| compound | space group | case | method | remark | result |
|---|---|---|---|---|---|
| Hf2RuAu6 | C2/m | (100) surface, 12.0 Å film | optB88-vdW | - | N(E) within ~0.2 eV of E_F 0.452 states/eV per atom |
| CaGa₂Pt | Cmcm, orthorhombic | (010) face, t_film = 10.1 Å | HSE06 | - | N(E) within ~0.2 eV of E_F 0.394 states/eV per atom |
| AsAuEu | P6₃/mmc, hexagonal | (112̄0) face, t_film = 4.4 Å | r2SCAN | - | N(E) within ~0.2 eV of E_F 1.464 states/eV per atom; spin polarization P close to the Fermi level 98.80 %; largest atomic spin magnetic moment 6.875 μB |
| AgHf | P4/nmm, tetragonal | (001) face, t_film = 6.5 Å | PBEsol | - | N(E) within ~0.2 eV of E_F 1.966 states/eV per atom |
| CaGaZn₃ | I4mm, tetragonal | (100) face, t_film = 4.2 Å | r2SCAN+rVV10 | - | N(E) within ~0.2 eV of E_F 0.583 states/eV per atom |
| half-Heusler RuSbZr | - | (110) face, t_film = 15.5 Å | LDA | - | N(E) within ~0.2 eV of E_F 1.124 states/eV per atom |
| Ag₃Ba₂In₆ | P6̄2m, hexagonal | (101̄0) face, t_film = 22.3 Å | r2SCAN | doubtful | N(E) within ~0.2 eV of E_F 0.395 states/eV per atom |
| Pt3Au | P4/mmm | (110) surface, 3.9 Å film | PBEsol | - | N(E) within ~0.2 eV of E_F 1.894 states/eV per atom |
| Al₃Fe₄Ta | P4/mmm, tetragonal | (110) face, t_film = 8.3 Å | PBEsol | - | N(E) within ~0.2 eV of E_F 0.846 states/eV per atom; spin polarization P close to the Fermi level -43.99 %; largest atomic spin magnetic moment 2.079 μB |
| C₃MnSc₃ | Cmcm, orthorhombic | (001) face, t_film = 9.3 Å | PBEsol | - | N(E) within ~0.2 eV of E_F 0.548 states/eV per atom |
| Hf₄PdRh | Cmmm, orthorhombic | - | HISS | - | N(E) within ~0.2 eV of E_F 0.467 states/eV per atom |
| Al₂CaZn₂ | I4/mmm, tetragonal | (100) face, t_film = 6.1 Å | HISS | - | N(E) within ~0.2 eV of E_F 0.506 states/eV per atom |
| AlZn₃Zr₄ | P4/mmm, tetragonal | (110) face, t_film = 4.3 Å | r2SCAN+SOC | - | N(E) within ~0.2 eV of E_F 1.183 states/eV per atom |
| CaSc₄Zn₅ | P4/mmm, tetragonal | (110) face, t_film = 7.1 Å | r2SCAN | - | N(E) within ~0.2 eV of E_F 0.843 states/eV per atom |
| Ru₄Sc₃V | P4/mmm, tetragonal | (110) face, t_film = 6.6 Å | PBEsol | - | N(E) within ~0.2 eV of E_F 0.995 states/eV per atom |
| La2PtAl | R3m | (11-20) surface, 6.8 Å film | r2SCAN | - | N(E) within ~0.2 eV of E_F 0.950 states/eV per atom |